DFT results

Calculations on BiAlTe (#62) with optB88-vdW yield a ΔEf of -0.3 eV atom⁻¹. With r2SCAN+rVV10, we obtain for Cs₂InGaTe₄ (#9) a ΔEf of -0.9 eV atom⁻¹. Calculations on InGaAl₂Sb₄ (#82) with r2SCAN+rVV10 yield a ΔEf of -0.2 eV atom⁻¹. Calculations on CsSr₂As (#166) with r2SCAN+rVV10 yield a ΔEf of -0.7 eV atom⁻¹. Calculations on K₂CN₂ (#12) with DFT (r2SCAN) yield a ΔEf of -0.6 eV atom⁻¹. With HSE06+D3, we obtain for WTe2 (R3m) a ΔEf of -0.1 eV atom⁻¹. In experiments on WTe2 (Pmn21), the formation enthalpy is -0.131 eV/atom (single crystal, 298.15 K, fluorine combustion calorimetry). Calculations on K2Ba3Ta2W2O15 (P-3m1) with DFT (r2SCAN) yield a ΔEf of -2.9 eV atom⁻¹. Calculations on Tl₂Pd₃PtTe₆ (#164) with r2SCAN+rVV10 yield a ΔEf of -0.4 eV atom⁻¹. With DFT (r2SCAN), we obtain for Bi₅Ge₂O₁₂ (#12) a ΔEf of -1.4 eV atom⁻¹. With r2SCAN+rVV10, we obtain for Ge₂Te₃ (#5) a ΔEf of 0.0 eV atom⁻¹. Calculations on RuSiSe (#14) with r2SCAN+rVV10 yield a ΔEf of -0.4 eV atom⁻¹. Calculations on In₂GaC (#14) with DFT (r2SCAN) yield a ΔEf of 0.0 eV atom⁻¹. Calculations on Pr₈YGa (#123) with DFT (r2SCAN) yield a ΔEf of -0.1 eV atom⁻¹. With DFT (r2SCAN), we obtain for α-Ga₄GeO₈ a ΔEf of -2.0 eV atom⁻¹. With hybrid DFT (HSE06), we obtain for BaSnO₃ (#194) a ΔEf of -2.2 eV atom⁻¹. Calculations on Ta2NbVIr4Ge4 (I-42m) with DFT (r2SCAN) yield a ΔEf of -0.7 eV atom⁻¹. Calculations on Li2MgZnTi12N16 (P4/mmm) with DFT (r2SCAN) yield a ΔEf of -1.6 eV atom⁻¹. Calculations on LiMgCoNiGe₂ (#99) with DFT (r2SCAN) yield a ΔEf of -0.3 eV atom⁻¹. Calculations on WBSe3 (P3m1) with r2SCAN+rVV10 yield a ΔEf of -0.4 eV atom⁻¹. With r2SCAN+U, we obtain for CaCo₂O₄ (#59) a ΔEf of -1.9 eV atom⁻¹. Calculations on CoGeTe4 (P-3m1) with r2SCAN+D4 yield a ΔEf of 0.0 eV atom⁻¹. Calculations on Fe9AsTe7 (P4mm) with DFT (r2SCAN) yield a ΔEf of -0.1 eV atom⁻¹. Calculations on CoSb₃ skutterudite with DFT (r2SCAN) yield a ΔEf of -0.1 eV atom⁻¹. As measured, CoSb3 (Im-3) has a formation enthalpy of -15 kcal/mol (298 K). Calculations on Pu₂Te₅ (#63) with r2SCAN+D4 yield a ΔEf of -1.1 eV atom⁻¹.